Computed values

Within HSE06, Na21MgZr12O35(NO2) [Pm] is found to have a volume per atom of 12.6 Å^3/atom.

Within G0W0 from r²SCAN, AgInS2 [Fd-3m] is found to have a minimum direct G0W0 band gap (r2SCAN starting point) of 0.60 eV and a direct QP gap minus fundamental QP gap (G_0W_0 from r2SCAN) of 0.00 eV. Experiment gives AgInS2 (chalcopyrite, I-42d) a band gap of 1.9 eV.

Within r2SCAN, Cu3 Ga1 O3 [P1, No. 1] is found to have a volume per atom of 10.9 Å^3/atom.

Within PBEsol, Cr3Al3C [Fd-3m] is found to have a bulk modulus of 192 GPa.

Ba1 Ho1 Li3 O4 [Pnma, No. 62] was studied in r2SCAN, where its crystallographic density Dx equals 5.91 g/cm^3 and its energy above the convex hull of competing phases equals 32 meV/atom.

Within r2SCAN, La1 Mg3 N3 [P-6m2, No. 187] is found to have an enthalpy of formation of -0.84 eV atom⁻¹.

Within r2SCAN, Al2 Si2 Sn1 [P2, No. 3] is found to have a net magnetic moment μ of 0.00 Bohr magnetons per atom.

Within PBEsol, the (112) surface of TiCrMnC [P4/nmm] is found to have an E_surf of 2.94 J/m².

Within r2SCAN, the (010) surface of Al1 Ca1 O6 Sm1 Ti1 [Pc, No. 7] is found to have an E_surf of 1.44 J/m².

YAsO4 [Cmcm] was studied in r2SCAN, where its electronic contribution to the dielectric constant from r2SCAN equals 3.11.

Within r2SCAN, B2 Fe5 Si1 [I4/mcm, No. 140] is found to have a bulk modulus of 205 GPa.

CuMgO2 [C2/m] was studied in r²SCAN+U, where its energy gain ΔE of the spin-spiral (SS) state vs. the lowest collinear state equals 0.2 meV per magnetic atom.